DFT results

With DFT (PBEsol), we obtain for K2TaRuO6 in Fm-3m (remark: not the ground state; doubtful) an E_f of -2.02 eV/atom.